Calculated properties

With optB88-vdW on rev-vdW-DF2 geometries, we obtain for an ordered monolayer of the alcohol C10H5F17O (R-OH → RO* + H*, R = 1H,1H,2H,2H-perfluorodecyl, H* on a surface anion) on uncoated GaN(101̄0) substrate (remark: this kind of calculation missed its lab check) a SAM packing density with the lowest energy per adsorbate (2.03 vs 2.43 vs 3.04) of 2.03 molecules/nm².
Calculations on the reaction Rh(EtCp)(chd)* → Rh(cyclo[C(CHCH3)CHCHCHCH])(chd)* + H* on Rh(111) precovered with 1.3 (EtCp) per nm² (1.57 nm² cell, chd: 1,3-cyclohexadiene) with harmonic transition-state theory on r²SCAN+rVV10//rev-vdW-DF2 (remark: the same calculation in rev-vdW-DF2 missed its lab check on clean surfaces' barriers; the slab's lower magnetic state isn't used; may be too fast, as any rise to the separated fragments isn't counted) yield a log10 of the rate constant of the forward reaction in s⁻¹ at 200 °C of 10.2, a log10 of the rate constant of the forward reaction in s⁻¹ at 300 °C of 10.7 and a log10 of the rate constant of the forward reaction in s⁻¹ at 400 °C of 11.0.
With r2SCAN, we obtain for an interstitial Ag atom in Ti₂AlN (titanium aluminum nitride) [#194] a net Bader charge of silver of -2.67 e, an Ag site moment, m(Ag) of 0 μB, a trace of the relaxation volume tensor of 16.2 Å^3, a minimum Ag-Al distance of 2.28 Å and a minimum Ag-Ti distance of 2.82 Å.
With r2SCAN, we obtain for interstitial O in amorphous In-Ga-Zn oxide (In:Ga:Zn = 3:2:1) (charge 0, as a peroxide ion, with O bonded to In at 2.28 Å, In at 2.43 Å, In at 2.49 Å, and O bonded to In at 2.14 Å, In at 2.20 Å, In at 2.43 Å) (remark: a learned potential made the glass) a distance between the two bonded oxygen atoms of 1.491 Å, a maximum harmonic wavenumber ν̃_max of the defect atoms, host held fixed of 826 cm^-1 and a ⟨q_Bader⟩ of those O atoms of -0.72 e.
Calculations on an O atom (bonded to 4 In; 3.60 Å from the defect) at interstitial H (charge -1; as a hydroxyl; nearest metals In at 2.6 Å, In at 2.7 Å, In at 3.2 Å, In at 3.2 Å and In at 3.4 Å) in indium zinc oxide (amorphous, 1 In per 1 Zn) with r2SCAN (remark: such values missed their lab check; a learned potential made the glass; it may ionize in a larger cell; metals trap two of the electrons, and in HSE06 such forms are almost never as stable as charge +1) yield a ¹⁷O quadrupolar coupling constant C_Q of 3.45 MHz and a η (EFG) of 0.86.
Calculations on the recoil ejection of O from the surface of OCH₃-functionalized α-cristobalite SiO₂(101) at 4.9 nm⁻² (12.02 eV O recoil perpendicular to and away from the surface, site 3.31 Å below the outermost atom, 2 O–Si surface bonds, cell area 1.63 nm², 0 K, one run) with r²SCAN molecular dynamics yield a m(O) within the atomic spheres at t = 4.59 fs of 0.00 μB, a m(O) within the atomic spheres at t = 9.95 fs of 0.00 μB, a m(O) within the atomic spheres at t = 17.44 fs of 0.38 μB, a m(O) within the atomic spheres at t = 26.44 fs of 1.17 μB, a m(O) within the atomic spheres at t = 39.94 fs of 1.34 μB and a m(O) within the atomic spheres at t = 56.44 fs of 1.39 μB.
With r²SCAN on r²SCAN+rVV10 geometries, we obtain for a C atom (bonded to 2 H, N and C; one of 4 alike) of intact adsorbed Zr(NEtMe)4 on NiSi(010) (clean surface, Pnma indexing, b = shortest axis) (surface coverage 0.44 nm⁻²) (remark: the thin slab distorts; the surface is metastable, as it has a lower form; partly dissociated, with a bond stretched by over 18%; a charge-transfer final state, so the main line may lie higher) an atoms-in-molecules (AIM) charge on C with the core vacancy present and its charge counted of -0.75 e and a Bader electron gain ΔN of the adsorbate in response to core ionization (overestimates the transferred charge) of 0.51.
With TASK, we obtain for H_i near the interfaces of Hf₀.₅Zr₀.₅O₂ with a SiO₂ interlayer on Si(001) (0.7 Å on the SiO₂ side of interface 2, the first interface of SiO₂ with Hf₀.₅Zr₀.₅O₂, bonds to 1 O (q = +1), to 1 Si (q = -1)) (remark: one site in one model; one charge is only metastable; includes a wider rearrangement of the stack; its depth differs with its charge; the same calculation in HSE06 missed its lab check) a (+1/-1) charge transition level above the Si VBM of -0.38 eV.
Calculations on an O atom (bonded to 1 In and 2 Ga; 2.67 Å from the defect) at an O vacancy (charge 0; the missing O was bonded to 2 In and 1 Ga; nearest metals Ga at 1.5 Å, In at 1.7 Å, In at 2.5 Å, Ga at 2.8 Å and Zn at 3.1 Å) in a-In–Ga–Zn–O with cation ratio In:Ga:Zn = 2:3:1 with r2SCAN (remark: not checked against measurements; a learned potential made the glass; with the core hole its sign may differ) yield an initial-state O 1s binding energy relative to the average for oxygen in the defect-free film of 0.40 eV and an O 1s BE shift (initial state only, same atom, defective minus pristine) of -0.10 eV.
With rev-vdW-DF2//r²SCAN+rVV10, we obtain for the removal of one surface atom as H2O(g) on rearranged form of fluorinated hexagonal La2O3(0001), with F, after adsorbing 3.3 HF per nm² (1.20 nm² cell) (remark: not checked against measurements; a rebuilt layer, which a real surface needn't reach; an upper bound) a removal energy at the easiest site found, with any ligands taken from the surface of 1.25 eV.
Calculations on the gas-phase dissociative ionization e⁻ + V(OH)(OEt)3 → V(OH)(OEt)2 + OEt⁺ (rearranged) + 2 e⁻ with PBE0-D3(BJ)//ωB97X-D3(BJ) (remark: not checked against measurements) yield an Eth (thermochemical, 0 K) of 9.71 eV.
Calculations on RuSi (ruthenium silicide) [#221] (shear plane (110), shear direction [11̄1], remaining stresses zero) with r2SCAN (remark: not checked against measurements; in r2SCAN an instability sets in before the peak) yield a γ_eng at τ_peak of 19.8 %.